Computed values

r2SCAN+rVV10 predicts that bis(ethylcyclopentadienyl)ruthenium adsorbed on a full inhibitor layer of hexafluoroacetylacetone (enol) (bound by Hhfac → C5HO2F6* + ½ H2; 2.5 per nm²), less one molecule per cell, on bare Ru(0001) surface (cell footprint 1.57 nm²) (remark: not checked against measurements) has a molecular E_ads, negative for exothermic adsorption of -1.37 eV.

RPBE//r2SCAN+rVV10 gives phenol adsorbed on bare Mo(110) (1.12 nm² cell) (remark: not checked against measurements) a molecular E_ads, negative for exothermic adsorption of -0.88 eV.